DFT results

Sn2Ge2SSe3 [Pm], 4 + 4 superlattice / rev-vdW-DF2 / Ge–neighbour distance averaged over the 3 closest atoms: 2.593 angstrom / Sn–neighbour distance averaged over the 3 closest atoms: 2.760 angstrom